DFT results

Formula	Space group	Case	Functional	Result
intermetallic Zr$_2$NbBi(110) surface	P4/mmm, tetragonal	film 12.9 angstroms in thickness	PBEsol	surface energy σ 1.36 J/m2
nickel tin antimonide (Ni$_2$SnSb)	P$\bar{6}$m2, hexagonal	neutral Sn-site vacancy, 32-atom host supercell	mBEEF	electronic density of states near the Fermi level (within about 0.4 eV) 0.508 states/eV per atom
intermetallic Cs$_2$LiBi	Cmcm, orthorhombic	As-on-Bi substitution, 1 of 8 replaced	r2SCAN	cell length a 11.82 angstrom; b-axis length 8.907 angstrom; lattice parameter c 6.843 angstrom; doped-site bond distance d$_{avg}$, averaged over the 2 nearest neighbours 2.507 angstrom; relative variation of the volume per atom -2.339 %
intermetallic LaGa$_3$Al	I4mm, tetragonal	-	HSE06	electronic density of states near the Fermi level (within about 0.4 eV) 0.320 states/eV per atom
intermetallic La$_2$RuPd	Fm$\bar{3}$m, cubic	-	r2SCAN	cell length a 7.210 angstrom; density ρ 8.600 g/cm3; mean nearest-neighbor separation 3.122 angstrom; smallest interatomic separation 3.122 angstrom
MoAl	P4/nmm	-	PBEsol	electronic density of states near the Fermi level (within about 0.2 eV) 0.479 states/eV per atom; average v$_F$ 4.242 10⁵ m/s
potassium sodium gold oxide (K$_2$Na$_3$AuO$_4$)	C2/m, monoclinic	Ca-on-K substitution, 1 of 6 replaced	r2SCAN	cell length a 5.822 angstrom; b-axis length 10.45 angstrom; lattice parameter c 5.847 angstrom; doped-site bond distance d$_{avg}$, averaged over the 4 nearest neighbours 2.256 angstrom; relative variation of the volume per atom -0.245 %
calcium palladium zinc silicide (Ca$_2$PdZn$_4$Si$_3$)	P$\bar{4}$m2, tetragonal	-	optPBE-vdW	electronic density of states near the Fermi level (within about 0.4 eV) 0.324 states/eV per atom